Simulation summary

r²SCAN run on monoclinic Ga6InAg2 (No. 12) finished: product of resistivity and electron mean free path along the least favourable axis = 14.3 ×10⁻¹⁶ Ω m²
r²SCAN run on tetragonal CrCu4Te4 (No. 121) finished: product of resistivity and electron mean free path along the least favourable axis = 38.8 ×10⁻¹⁶ Ω m², spin polarization P of the electric current = 23 %